DFT results

At the HSE06 hybrid DFT level, Ti3TaGe2 (P-3m1) shows a density of states N(E) averaged over approximately EF ± 0.2 eV of 0.440 states/eV per atom, a modulus of rigidity (Hill average) of 77.46 GPa, an E_VRH of 200.0 GPa, an elastic constant C11 of 270.9 GPa, an elastic constant C12 of 117.0 GPa and an elastic constant C13 of 96.78 GPa. At the DFT-LDA level, 2H-SnS2 (P-3m1) (+0.75% shear strain between [0001] and [11-20]) (remark: doubtful: it relaxed to a cell whose proportions differ from the given one's by over 8%) shows a softest optical mode frequency at q = 0 (negative if unstable) of 206.7 cm⁻¹.